optB88-vdW//r2SCAN+rVV10 run on amorphous SiO2 with 4.1 OH per nm², reaction O-H* + RuO4 → O-RuO3(OH)* at a full inhibitor layer of butyl(dimethylamino)dimethylsilane (bound by SiMe2(nBu)(NMe2) + H* → SiC6H15* + C2H7N; 2.1 per nm²), 1.45 nm² cell (remark: not checked against measurements; one patch of a glass that a learned potential made; the slab has a lower form) finished: saddle-point energy relative to the isolated reactants = 0.89 eV, reaction barrier from the adsorbed state = 1.57 eV, inhibitor-induced shift in transition-state energy (inhibited minus uninhibited surface, each at its best site) = 0.36 eV, reaction energy from the separated reactants to the adsorbed products = 0.71 eV